Computed values

With G0W0@ωB97X-D3(BJ)//ωB97X-D3(BJ), we obtain for gaseous MoO2S (name: dioxosulfidomolybdenum) (remark: not checked against measurements) an IE of occupied level 7, numbered from the top with degenerate levels merged of 14.1 eV, an IE of occupied level 8, numbered from the top with degenerate levels merged of 14.5 eV, an IE of occupied level 9, numbered from the top with degenerate levels merged of 14.7 eV, an IE of occupied level 10, numbered from the top with degenerate levels merged of 20.9 eV and an IE of occupied level 11, numbered from the top with degenerate levels merged of 28.4 eV.
With G0W0@ωB97X-D3(BJ)//ωB97X-D3(BJ), we obtain for gaseous WO2 (name: tungsten dioxide) (remark: not checked against measurements; spin-contaminated) an IE of occupied level 7, numbered from the top with degenerate levels merged of 28.7 eV.
With G0W0@ωB97X-D3(BJ)//ωB97X-D3(BJ), we obtain for gaseous As2H4 (name: diarsane) (remark: not checked against measurements) an IE of occupied level 7, numbered from the top with degenerate levels merged of 21.1 eV.
Calculations on gaseous Ti(CH2Ph)Cl3 (name: (benzyl)trichlorotitanium) with G0W0@ωB97X-D3(BJ)//ωB97X-D3(BJ) (remark: not checked against measurements) yield an IE of occupied level 7, numbered from the top with degenerate levels merged of 12.5 eV, an IE of occupied level 8, numbered from the top with degenerate levels merged of 12.6 eV, an IE of occupied level 9, numbered from the top with degenerate levels merged of 12.9 eV, an IE of occupied level 10, numbered from the top with degenerate levels merged of 13.3 eV, an IE of occupied level 11, numbered from the top with degenerate levels merged of 13.4 eV and an IE of occupied level 12, numbered from the top with degenerate levels merged of 14.1 eV.
With G0W0@ωB97X-D3(BJ)//ωB97X-D3(BJ), we obtain for gaseous RhCp(C4H6) (name: (butadiene)(cyclopentadienyl)rhodium) (remark: not checked against measurements) an IE of occupied level 7, numbered from the top with degenerate levels merged of 11.3 eV, an IE of occupied level 8, numbered from the top with degenerate levels merged of 12.9 eV, an IE of occupied level 9, numbered from the top with degenerate levels merged of 13.1 eV, an IE of occupied level 10, numbered from the top with degenerate levels merged of 13.7 eV, an IE of occupied level 11, numbered from the top with degenerate levels merged of 14.0 eV and an IE of occupied level 12, numbered from the top with degenerate levels merged of 14.9 eV.
Calculations on gaseous W(vtms)(CO)4 (name: tetracarbonyl(vinyltrimethylsilane)tungsten) with G0W0@ωB97X-D3(BJ)//ωB97X-D3(BJ) (remark: not checked against measurements) yield an IE of occupied level 7, numbered from the top with degenerate levels merged of 13.8 eV, an IE of occupied level 8, numbered from the top with degenerate levels merged of 13.9 eV, an IE of occupied level 9, numbered from the top with degenerate levels merged of 13.9 eV, an IE of occupied level 10, numbered from the top with degenerate levels merged of 14.4 eV, an IE of occupied level 11, numbered from the top with degenerate levels merged of 14.5 eV and an IE of occupied level 12, numbered from the top with degenerate levels merged of 14.6 eV.
With G0W0@ωB97X-D3(BJ)//ωB97X-D3(BJ), we obtain for gaseous ZrCpH (name: (cyclopentadienyl)hydridozirconium) (remark: not checked against measurements) an IE of occupied level 7, numbered from the top with degenerate levels merged of 13.5 eV, an IE of occupied level 8, numbered from the top with degenerate levels merged of 13.8 eV, an IE of occupied level 9, numbered from the top with degenerate levels merged of 14.0 eV, an IE of occupied level 10, numbered from the top with degenerate levels merged of 14.2 eV, an IE of occupied level 11, numbered from the top with degenerate levels merged of 17.9 eV and an IE of occupied level 12, numbered from the top with degenerate levels merged of 18.4 eV.
With G0W0@ωB97X-D3(BJ)//ωB97X-D3(BJ), we obtain for gaseous Ta(CH2SiMe3)Cl4 (name: tetrachloro(trimethylsilylmethyl)tantalum) (remark: not checked against measurements) an IE of occupied level 7, numbered from the top with degenerate levels merged of 12.3 eV, an IE of occupied level 8, numbered from the top with degenerate levels merged of 13.0 eV, an IE of occupied level 9, numbered from the top with degenerate levels merged of 13.5 eV, an IE of occupied level 10, numbered from the top with degenerate levels merged of 13.6 eV, an IE of occupied level 11, numbered from the top with degenerate levels merged of 13.9 eV and an IE of occupied level 12, numbered from the top with degenerate levels merged of 14.1 eV.
Calculations on gaseous Hf(NMe2)(OH) (name: (dimethylamido)(hydroxo)hafnium) with G0W0@ωB97X-D3(BJ)//ωB97X-D3(BJ) (remark: not checked against measurements) yield an IE of occupied level 7, numbered from the top with degenerate levels merged of 15.3 eV, an IE of occupied level 8, numbered from the top with degenerate levels merged of 15.7 eV, an IE of occupied level 9, numbered from the top with degenerate levels merged of 15.9 eV, an IE of occupied level 10, numbered from the top with degenerate levels merged of 16.9 eV, an IE of occupied level 11, numbered from the top with degenerate levels merged of 20.2 eV and an IE of occupied level 12, numbered from the top with degenerate levels merged of 23.1 eV.
Calculations on gaseous ScI (name: scandium monoiodide) with G0W0@ωB97X-D3(BJ)//ωB97X-D3(BJ) (remark: not checked against measurements; a ground state's spin is unsure) yield an IE of occupied level 7, numbered from the top with degenerate levels merged of 38.9 eV.
With G0W0@ωB97X-D3(BJ)//ωB97X-D3(BJ), we obtain for gaseous BH2(CO) (name: carbonyldihydridoboron) (remark: not checked against measurements) an IE of occupied level 7, numbered from the top with degenerate levels merged of 18.1 eV, an IE of occupied level 8, numbered from the top with degenerate levels merged of 18.5 eV, an IE of occupied level 9, numbered from the top with degenerate levels merged of 20.9 eV, an IE of occupied level 10, numbered from the top with degenerate levels merged of 21.7 eV and an IE of occupied level 11, numbered from the top with degenerate levels merged of 35.3 eV.
With G0W0@ωB97X-D3(BJ)//ωB97X-D3(BJ), we obtain for gaseous Zr(OEt)2 (name: diethoxozirconium) (remark: not checked against measurements; a ground state's spin is unsure; spin-contaminated) an IE of occupied level 7, numbered from the top with degenerate levels merged of 15.5 eV, an IE of occupied level 8, numbered from the top with degenerate levels merged of 16.1 eV, an IE of occupied level 9, numbered from the top with degenerate levels merged of 16.2 eV, an IE of occupied level 10, numbered from the top with degenerate levels merged of 20.2 eV, an IE of occupied level 11, numbered from the top with degenerate levels merged of 20.4 eV and an IE of occupied level 12, numbered from the top with degenerate levels merged of 23.9 eV.
Calculations on gaseous NbCl4(OiPr) (name: tetrachloro(isopropoxo)niobium) with G0W0@ωB97X-D3(BJ)//ωB97X-D3(BJ) (remark: not checked against measurements) yield an IE of occupied level 7, numbered from the top with degenerate levels merged of 13.3 eV, an IE of occupied level 8, numbered from the top with degenerate levels merged of 13.7 eV, an IE of occupied level 9, numbered from the top with degenerate levels merged of 13.8 eV, an IE of occupied level 10, numbered from the top with degenerate levels merged of 14.4 eV, an IE of occupied level 11, numbered from the top with degenerate levels merged of 14.5 eV and an IE of occupied level 12, numbered from the top with degenerate levels merged of 14.5 eV.
Calculations on gaseous GeMe2(NH2) (name: amidodimethylgermanium) with G0W0@ωB97X-D3(BJ)//ωB97X-D3(BJ) (remark: not checked against measurements) yield an IE of occupied level 7, numbered from the top with degenerate levels merged of 12.3 eV, an IE of occupied level 8, numbered from the top with degenerate levels merged of 14.0 eV, an IE of occupied level 9, numbered from the top with degenerate levels merged of 14.4 eV, an IE of occupied level 10, numbered from the top with degenerate levels merged of 16.2 eV, an IE of occupied level 11, numbered from the top with degenerate levels merged of 16.2 eV and an IE of occupied level 12, numbered from the top with degenerate levels merged of 16.6 eV.